First-principles data

Within r2SCAN meta-GGA, the (130) facet of ZrGeSi (Cmcm, orthorhombic) is found to have a work function of 4.2 eV.
The (11-2) surface of ZrNb5C4 (C2/m) was studied in r2SCAN meta-GGA, where its work function equals 3.8 eV.
The (061) facet of Nb3Be2B4 (Cmmm, orthorhombic) was studied in r2SCAN meta-GGA, where its work function equals 4.5 eV.
The (011) facet of Gd4C2Cl5 (Immm, orthorhombic) was studied in r2SCAN meta-GGA, where its work function equals 3.6 eV.
The (110) facet of Fe2Co3 (I4/mmm, tetragonal) was studied in r2SCAN meta-GGA, where its work function equals 4.9 eV.
Within r2SCAN meta-GGA, the (0001) surface of LiNi3Ga4 (R-3m) (no spin) is found to have a work function of 3.3 eV.
The (310) facet of Ba (Im-3m, cubic) was studied in r2SCAN+rVV10, where its work function equals 2.4 eV. Experiment gives Ba (bcc, Im-3m) a work function of 2.5 eV (photoelectric).
Within r2SCAN meta-GGA, the (100) surface of ScPd2Sn2 (Pmmn) is found to have a work function of 4.3 eV.
Within r2SCAN meta-GGA, the (11-1) facet of Ta5NbC4 (C2/m, monoclinic) is found to have a work function of 3.5 eV.
The (103) facet of LiGd4Pd2Sb (I4/mcm, tetragonal) was studied in r2SCAN meta-GGA, where its work function equals 3.2 eV.
Within r2SCAN meta-GGA, the (010) facet of TiW3 (Immm, orthorhombic) is found to have a work function of 4.8 eV.
Within r2SCAN meta-GGA, the (211) facet of LaIn3 (Pm-3m, cubic) is found to have a work function of 3.6 eV.
Within r2SCAN meta-GGA, the (001) facet of Y4Se3S2 (C2/m, monoclinic) is found to have a work function of 3.5 eV.
The (111) facet of Hf3B3C (Cmcm, orthorhombic) was studied in r2SCAN meta-GGA, where its work function equals 3.8 eV.
The (131) facet of Ca3Zn2Sn3 (Cmcm, orthorhombic) was studied in r2SCAN meta-GGA, where its work function equals 3.7 eV.
Within r2SCAN meta-GGA, the (113) surface of Mg3HfRh4 (P4/mmm) is found to have a work function of 4.0 eV.